Simulation summary

When Ba4Pd2Au in R-3m is calculated with PET-OMAD-S (machine-learned potential), the formation energy is -0.44 eV atom⁻¹.

When Mn2MoWPt2Ni2 in Fmmm is calculated with DFT (r2SCAN) (remark: doubtful: it includes the strain energy of another functional's geometry), the formation energy is -0.11 eV atom⁻¹.

When Sr5CaSSe3Te2 in Cm is calculated with DFT (r2SCAN), the formation energy is -2.22 eV atom⁻¹.

When SnZnS2 in Cm is calculated with rVV10 (remark: doubtful: it relaxed to a cell whose proportions differ from the given one's by over 8%), the formation energy is -0.58 eV atom⁻¹.

We ran DFT (r2SCAN) on MnCoGe in Pnma and found that its formation energy is -0.24 eV atom⁻¹.

We ran DFT-PBEsol on Hf2PSe in R3m and found that its formation energy is -1.25 eV atom⁻¹.

When ZrS2 in Fd-3m is calculated with MACE-MPA-0+D3(BJ) (machine-learned potential), the formation energy is -1.60 eV atom⁻¹. Experiment gives ZrS2 (trigonal, P-3m1) a formation enthalpy of -569 kJ/mol.

We ran TM on NbMoN in P4/nmm (remark: doubtful: it includes the strain energy of another functional's geometry) and found that its formation energy is -0.87 eV atom⁻¹.

We ran optB88-vdW on PbSnO3 in I4/mcm and found that its formation energy is -1.52 eV atom⁻¹.

When FeCoPd2Mn2Ni2 in P2/m is calculated with hybrid DFT (HSE06) (remark: doubtful: it includes the strain energy of another functional's geometry), the formation energy is 0.01 eV atom⁻¹.

We ran r²SCAN+SOC on Nb2CN in Cmc21 (remark: doubtful: it includes the strain energy of another functional's geometry) and found that its formation energy is -0.82 eV atom⁻¹.

When Pd8AgZn2 in C2/m is calculated with r²SCAN+SOC (remark: doubtful: it includes the strain energy of another functional's geometry), the formation energy is -0.27 eV atom⁻¹.

When InTeS2 in R-3m is calculated with r²SCAN+D3(BJ)-ATM, the formation energy is -0.45 eV atom⁻¹.

When Ag4TeSeS6 in P1 is calculated with DFT-PBEsol, the formation energy is -0.01 eV atom⁻¹.

When Co7Cu3 in P-6m2 is calculated with MACE-MPA-0 (machine-learned potential), the formation energy is 0.08 eV atom⁻¹.

When Mn5Fe in P-6m2 is calculated with PET-OMat-S (machine-learned potential), the formation energy is 0.04 eV atom⁻¹.

We ran MACE-MPA-0 (machine-learned potential) on NaBa2Sr2Ta3O12 in Fmmm and found that its formation energy is -3.03 eV atom⁻¹.

When Cu3Ru3Nb2 in P-3m1 is calculated with DFT (r2SCAN), the formation energy is -0.11 eV atom⁻¹.

We ran DFT (r2SCAN) on CaPbCu2As2F2 in Imma and found that its formation energy is -1.43 eV atom⁻¹.

We ran BEEF-vdW on Sr3CaPt2Cu2Al8 in Cm (remark: doubtful: it includes the strain energy of another functional's geometry) and found that its formation energy is -0.51 eV atom⁻¹.

We ran PET-OMat-S (machine-learned potential) on Fe4Ir7Ni in P-3m1 and found that its formation energy is -0.02 eV atom⁻¹.

We ran MS-PBEl on Ba6GaSb2 in P-62m (remark: doubtful: it includes the strain energy of another functional's geometry) and found that its formation energy is -0.68 eV atom⁻¹.

When Ca3Pt3NiPd2Ge6 in F222 is calculated with DFT (r2SCAN), the formation energy is -0.74 eV atom⁻¹.

We ran SOGGA on Ir2Cu3 in R-3m (remark: doubtful: it includes the strain energy of another functional's geometry) and found that its formation energy is 0.08 eV atom⁻¹.

When CdZn3S2Te2 in P3m1 is calculated with DFT (LDA) (remark: doubtful: it includes the strain energy of another functional's geometry), the formation energy is -0.51 eV atom⁻¹.

We ran DFT-PBEsol on Cs3Cl2Br in P-3m1 and found that its formation energy is -1.98 eV atom⁻¹.

When ScZrP2 in P4/mmm is calculated with OFR2 (remark: doubtful: it includes the strain energy of another functional's geometry), the formation energy is -1.55 eV atom⁻¹.

When a freestanding sheet of MnRhCl6 in C2 (1L) is calculated with rev-vdW-DF2, the formation energy is -0.89 eV atom⁻¹.

When Co3Cu3Ni2 in P2/m is calculated with DFT (r2SCAN) (remark: doubtful: it includes the strain energy of another functional's geometry), the formation energy is 0.10 eV atom⁻¹.

We ran DFT-PBEsol on Ti6Al2O in P-3m1 and found that its formation energy is -0.90 eV atom⁻¹.

When VSe2 in P63/mmc is calculated with DFT (r2SCAN) (remark: doubtful: it includes the strain energy of another functional's geometry), the formation energy is -0.83 eV atom⁻¹.

We ran hybrid DFT (HSE06) on MgZn2Se2Te in Imm2 and found that its formation energy is -0.92 eV atom⁻¹.